At the r²SCAN+rVV10 level, BAsO3Se [P31] shows a ρ_calc of 3.37 g/cm^3, an energy relative to competing phases of 59 meV/atom and an E_coh of 4.99 eV/atom. According to r²SCAN+U, CuCoO2 [C2/m, no. 12] has a ρ_calc of 6.46 g/cm^3. According to r²SCAN0, Li2Ca2NdYF12 [C2, no. 5] has a ρ_calc of 4.01 g/cm^3 and an energy relative to competing phases of 62 meV/atom. According to r²SCAN+rVV10, Cr2InAs3 [P3m1] has a ρ_calc of 6.13 g/cm^3, an energy relative to competing phases of 101 meV/atom, an E_coh of 3.51 eV/atom and a density of states at the Fermi level of 0.11 per eV per atom. At the r²SCAN level, PbZrS3 [Pnma] shows a ρ_calc of 5.32 g/cm^3, an energy relative to competing phases of -17 meV/atom and an E_coh of 4.83 eV/atom. At the r²SCAN+U level, VO [Cmcm, no. 63] shows a ρ_calc of 5.57 g/cm^3 and an energy relative to competing phases of 34 meV/atom. Experiment gives VO (Fm-3m) a density of 5.92 g/cm³ (crystal contains vacancies, below X-ray density, mass and volume). According to r²SCAN, PtAlNbO6 [P21, no. 4] has a ρ_calc of 7.21 g/cm^3, an energy relative to competing phases of 41 meV/atom and an E_coh of 5.87 eV/atom. At the r²SCAN level, Sc4N [P2/m] shows a ρ_calc of 3.33 g/cm^3, an energy relative to competing phases of 26 meV/atom, an E_coh of 5.03 eV/atom and a density of states at the Fermi level of 0.67 per eV per atom. According to r²SCAN, Gd2MoO5 [C2/m, no. 12] has a ρ_calc of 7.43 g/cm^3, an energy relative to competing phases of 26 meV/atom and an E_coh of 6.65 eV/atom. At the r²SCAN level, Mn3FeAl11 [P1, no. 1] (no spin) shows a ρ_calc of 4.22 g/cm^3 and an E_coh of 3.78 eV/atom. According to r²SCAN+U+rVV10, Ti3As2O9 [P21, no. 4] (no spin) has a ρ_calc of 4.04 g/cm^3. At the r²SCAN+rVV10 level, FeScGeSe5 [P-1, no. 2] shows a ρ_calc of 4.78 g/cm^3, an energy relative to competing phases of 100 meV/atom and an E_coh of 4.09 eV/atom. At the GGA-PBEsol level, FeNiSi [Pnma, no. 62] shows a ρ_calc of 7.31 g/cm^3, an energy relative to competing phases of 65 meV/atom and a density of states at the Fermi level of 0.71 per eV per atom. According to r²SCAN+rVV10, YBiCo2Se5 [C2, no. 5] has a ρ_calc of 6.24 g/cm^3, an energy relative to competing phases of 63 meV/atom and an E_coh of 4.18 eV/atom. At the r²SCAN level, Ca5GeP2 [Pnma, no. 62] shows a ρ_calc of 2.59 g/cm^3, an energy relative to competing phases of 8 meV/atom and an E_coh of 3.73 eV/atom. At the r²SCAN level, SrRu2O4 [I41/amd] shows a ρ_calc of 5.73 g/cm^3, an energy relative to competing phases of 78 meV/atom and an E_coh of 5.32 eV/atom. According to r²SCAN, Ta3Pt4C [P-1, no. 2] has a ρ_calc of 18.62 g/cm^3, an energy relative to competing phases of 147 meV/atom, an E_coh of 7.41 eV/atom and a density of states at the Fermi level of 0.48 per eV per atom. At the r²SCAN+U+rVV10 level, Fe3(OH)9·H2O [R3] shows a ρ_calc of 2.71 g/cm^3 and an energy relative to competing phases of 55 meV/atom. At the r²SCAN+rVV10 level, BaY2WTe6 [P21/m] shows a ρ_calc of 6.42 g/cm^3, an energy relative to competing phases of 93 meV/atom and an E_coh of 4.67 eV/atom. According to r²SCAN+rVV10, Ga3S4 [C2/m, no. 12] has a ρ_calc of 3.50 g/cm^3, an energy relative to competing phases of 18 meV/atom and an E_coh of 3.84 eV/atom. At the r²SCAN level, α-ThSi2-type LaSi2 shows a ρ_calc of 4.94 g/cm^3, an E_coh of 5.13 eV/atom and a density of states at the Fermi level of 0.445 per eV per atom. Experiment gives LaSi2 (I41/amd) a density of 5.14 g/cm³ (tetragonal, theoretical density). At the r²SCAN level, BaGa3SbO5 [P1] shows a ρ_calc of 5.47 g/cm^3, an energy relative to competing phases of 68 meV/atom and an E_coh of 4.75 eV/atom. According to r²SCAN+U+rVV10, Be2Co(BO3)2 [R-3, no. 148] has a ρ_calc of 3.26 g/cm^3 and an energy relative to competing phases of 96 meV/atom. According to r²SCAN, FeAl2 [Fddd, no. 70] has a ρ_calc of 4.29 g/cm^3, an energy relative to competing phases of 39 meV/atom, an E_coh of 4.16 eV/atom and a density of states at the Fermi level of 0.38 per eV per atom.